According to r2SCAN meta-GGA, Zn2Au2Rh (Cmmm) has an avg. Bader vol. (Rh) of 16.3 Å³, an avg. Bader vol. (Au) of 20.1 Å³ and an avg. Bader vol. (Zn) of 10.6 Å³.
At the r2SCAN meta-GGA level, Mo2GaLiO8 (P-1) shows an occupation n_2p per O atom of 4.8 and an oxygen 2p band centre (filled states only, valence band top at zero) of -1.99 eV.